First-principles data

HfReS3Se in #156
functional: LDA
mean density of states in a window of roughly ±0.2 eV centred on E_F: 0.467 states/eV per atom

dhcp aluminum, +2% biaxial strain in the (0001) plane
functional: revPBE
mean density of states in a window of roughly ±0.2 eV centred on E_F: 0.423 states/eV per atom
mean magnitude of the group velocity on the Fermi surface: 12.80 10⁵ m/s
ΔE vs. the undeformed cell: 6.670 meV/atom
mean in-plane normal stress in the tension-positive convention: 2.819 GPa

ordered WTiSi1.5Ge0.5 in #25
functional: BLYP
mean density of states in a window of roughly ±0.2 eV centred on E_F: 0.485 states/eV per atom

BaHfO6Ti2 in #123
functional: PBEsol
mean density of states in a window of roughly ±0.2 eV centred on E_F: 0.472 states/eV per atom